Computed values

Calculations on ordered Sn₀.₅Si₀.₅S₀.₅Se₁.₅ in P3m1, #156 with PET-MAD-S 1.6+D3(BJ) (machine-learned potential) yield a lowest optical-branch frequency at the BZ center (negative for an imaginary mode) of 26.89 cm⁻¹.
With DFT-PBEsol, we obtain for ordered RbCaCl₂.₅Br₀.₅ in Cmmm, #65 a lowest optical-branch frequency at the BZ center (negative for an imaginary mode) of -42.26 cm⁻¹, an average high-frequency dielectric constant of 2.754 and an isotropically averaged refractive index n(λ → ∞) of 1.659.
Calculations on PtAu in P6̄m2, #187 (+0.75% (0001) biaxial strain) with revPBE yield a lowest optical-branch frequency at the BZ center (negative for an imaginary mode) of 37.57 cm⁻¹.
Calculations on CuPt-ordered GaP₀.₅As₀.₅ with GFN1-xTB (tight binding) yield a lowest optical-branch frequency at the BZ center (negative for an imaginary mode) of 58.83 cm⁻¹.
Calculations on ordered Ta₀.₅Nb₀.₅ in Cmmm, #65 with DFT-PBE yield a lowest optical-branch frequency at the BZ center (negative for an imaginary mode) of 111.3 cm⁻¹.
With DFT-PBEsol, we obtain for PdZnPb₂O₆ in R3, #146 a lowest optical-branch frequency at the BZ center (negative for an imaginary mode) of 84.85 cm⁻¹.
With PET-OMAD-S (machine-learned potential), we obtain for ordered In₀.₆Al₀.₄P₀.₈Sb₀.₂ in Cm, #8 a lowest optical-branch frequency at the BZ center (negative for an imaginary mode) of 54.71 cm⁻¹.
With DFT-PBE, we obtain for MgZnO2 in R-3m (-1.5% biaxial strain in the (0001) plane) a lowest optical-branch frequency at the BZ center (negative for an imaginary mode) of 174.6 cm⁻¹.
Calculations on CoNi₂WO₆ in R3, #146 with SevenNet-l3i5 (machine-learned potential) yield a lowest optical-branch frequency at the BZ center (negative for an imaginary mode) of 92.22 cm⁻¹.
Calculations on ordered InOCl₀.₅Br₀.₅ in Pmm2, #25 (+1.5% shear, axes [100] and [001]) with PBE+D3(BJ) yield a lowest optical-branch frequency at the BZ center (negative for an imaginary mode) of 51.97 cm⁻¹ and an average high-frequency dielectric constant of 3.947.
Calculations on fluorite-type NiSi₂ (-1.5% strain applied along the [001] axis) with DFT (LDA) yield a lowest optical-branch frequency at the BZ center (negative for an imaginary mode) of 314.6 cm⁻¹.
With DFT-PBEsol, we obtain for ordered Li₃OCl₀.₅Br₀.₅ in P4/mmm, #123 (-2% (001) biaxial strain) a lowest optical-branch frequency at the BZ center (negative for an imaginary mode) of 118.0 cm⁻¹.
Calculations on ordered Si₀.₆₂₅Ge₀.₃₇₅ in P4̄3m, #215 (under uniaxial strain of -2.25% in the [110] direction, other dimensions fixed) with DFT-r2SCAN yield a lowest optical-branch frequency at the BZ center (negative for an imaginary mode) of 104.1 cm⁻¹.
With SevenNet-0 (machine-learned potential), we obtain for InCuO in Aem2, #39 a lowest optical-branch frequency at the BZ center (negative for an imaginary mode) of -32.33 cm⁻¹.
Calculations on a two-dimensional crystal of ordered InSe₀.₅S₀.₅ with DFT (LDA) yield a lowest optical-branch frequency at the BZ center (negative for an imaginary mode) of 39.89 cm⁻¹.
With DFT (LDA), we obtain for 2H-AlN a lowest optical-branch frequency at the BZ center (negative for an imaginary mode) of 239.5 cm⁻¹, an average high-frequency dielectric constant of 4.511, an isotropically averaged refractive index n(λ → ∞) of 2.124 and a refractive index difference n_e − n_o of 0.052. In the lab, it shows an electronic permittivity of 4.6 and a refractive index of 2.2.
With DFT (LDA), we obtain for a two-dimensional crystal of ordered GaTe₀.₅Se₀.₅ a lowest optical-branch frequency at the BZ center (negative for an imaginary mode) of 49.44 cm⁻¹.
Calculations on Hf4CoIr3Sb4 in P-43m with DFT (LDA) yield a lowest optical-branch frequency at the BZ center (negative for an imaginary mode) of 94.32 cm⁻¹.
Calculations on wurtzite InSb in P63mc (+2.4% uniaxial strain along [11-20]) with DFT-PBE yield a lowest optical-branch frequency at the BZ center (negative for an imaginary mode) of 28.63 cm⁻¹.
Calculations on In₂GaP₂Sb in Imm2, #44 with DFT-PBEsol yield a lowest optical-branch frequency at the BZ center (negative for an imaginary mode) of 59.09 cm⁻¹.
With MACE-MPA-0 (machine-learned potential), we obtain for HfWV₂O₈ in Pmmm, #47 a lowest optical-branch frequency at the BZ center (negative for an imaginary mode) of -148.4 cm⁻¹.
Calculations on LiInOTe in Pmm2 with DFT-r2SCAN (remark: doubtful: it relaxed to a cell whose proportions differ from the given one's by over 8%) yield a lowest optical-branch frequency at the BZ center (negative for an imaginary mode) of 58.95 cm⁻¹.
Calculations on open-framework Si (Si24) (-1.5% (001) biaxial strain) with spline MEAM (force field) yield a lowest optical-branch frequency at the BZ center (negative for an imaginary mode) of 60.93 cm⁻¹.
With DFT (LDA), we obtain for ScYO3 in P3m1 a lowest optical-branch frequency at the BZ center (negative for an imaginary mode) of 165.5 cm⁻¹, an average high-frequency dielectric constant of 4.851, an isotropically averaged refractive index n(λ → ∞) of 2.203 and a refractive index difference n_e − n_o of -0.066.